Within r²SCAN+rVV10, C21H12 (R3c) is found to have a minimum C–H interatomic distance of 1.08 Å and a nearest-neighbour spacing d(C–C) of 1.38 Å.
orthorhombic Mg2Ga3Al3 (Pmmm) was studied in r²SCAN, where its minimum Ga–Al interatomic distance equals 2.86 Å, its nearest-neighbour spacing d(Al–Al) equals 2.87 Å and its minimum Mg–Ga interatomic distance equals 2.87 Å.
monoclinic Y4FeZn (C2/c) was studied in r²SCAN, where its minimum Y–Fe interatomic distance equals 2.78 Å and its minimum Y–Zn interatomic distance equals 3.04 Å.
trigonal Ca6N3Br2F (P-3m1) was studied in r²SCAN, where its minimum Ca–N interatomic distance equals 2.43 Å, its minimum Ca–F interatomic distance equals 2.62 Å and its minimum Ca–Br interatomic distance equals 3.07 Å.
Within r²SCAN, tetragonal Pd2AgAl (P4/mmm) is found to have a minimum Pd–Al interatomic distance of 2.57 Å and a minimum Pd–Ag interatomic distance of 2.87 Å.
Within r²SCAN, Cu4I2BrCl (I-42m) is found to have a minimum Cu–Cl interatomic distance of 2.36 Å, a minimum Cu–Br interatomic distance of 2.50 Å and a minimum Cu–I interatomic distance of 2.58 Å.
Within r²SCAN+U, monoclinic NaNiCo3O8 (C2/m) is found to have a minimum Co–O interatomic distance of 1.86 Å, a minimum Ni–O interatomic distance of 1.86 Å and a minimum Na–O interatomic distance of 2.42 Å.
Within r²SCAN, tetragonal Co8Ga (I4/mmm) is found to have a nearest-neighbour spacing d(Co–Co) of 2.42 Å and a minimum Co–Ga interatomic distance of 2.55 Å.